monoclinic HfO2 (P21/c), Y on Hf's site next to interstitial Cu, charge +2, atom: Y with 7 O at 2.16 to 2.34 Å, part of the defect | PBEsol ΔSCF on r2SCAN geometries (remark: such values missed their lab check, which had only other elements) | Y 3d binding energy minus that of yttrium substituting for hafnium in charge state -1: 0.83 eV
2H-aluminium nitride, Y<sub>Al</sub>–C<sub>N</sub> complex, charge +3, atom: Y with 4 N at 2.15 to 2.95 Å and 1 C at 2.42 Å, part of the defect | r2SCAN ΔSCF (remark: such values missed their lab check, which had only other elements; an unsure alignment) | Y 3d binding energy minus that of yttrium substituting for aluminum in charge state 0: 1.99 eV | initial-state contribution to the Y 3d core-level shift relative to substitutional Y on the Al site in charge state 0: 2.15 eV
cubic yttrium sesquioxide (Ia-3), O<sub>i</sub>–Al<sub>Y</sub> complex, charge +2, on the Y site with 6 O at 2.25 to 2.33 Å, atom: Y with 6 O at 2.19 to 2.69 Å, 3.6 Å from the defect | PBEsol ΔSCF on r2SCAN geometries (remark: such values missed their lab check, which had only other elements) | Y 3d binding energy shift with respect to the corresponding site in the pristine bulk: 0.85 eV | Y 3d core-level binding energy shift relative to the average over Y sites in the perfect crystal: 0.82 eV
corundum (aluminum(III) oxide), Y<sub>Al</sub>–Ca<sub>Al</sub> complex, charge -1, atom: Y with 9 O at 2.04 to 3.07 Å, part of the defect | HSE06 ΔSCF on r2SCAN geometries (remark: such values missed their lab check, which had only other elements) | Y 3d binding energy minus that of yttrium substituting for aluminum in charge state 0: -0.46 eV
monoclinic zirconium(IV) oxide (P2<sub>1</sub>/c), Y<sub>Zr</sub>–Ga<sub>Zr</sub> complex, charge -2, atom: Y with 7 O at 2.17 to 2.41 Å, part of the defect | HSE06 ΔSCF on r2SCAN geometries (remark: such values missed their lab check, which had only other elements) | Y 3d binding energy minus that of yttrium substituting for zirconium in charge state -1: 0.04 eV